Simulation summary

r2SCAN meta-GGA run on BiCuW2O8 (space group P-1), (010) surface, ending in half a plane of BiCu over O, from the bulk band edges finished: electron affinity (EA) = 2.47 eV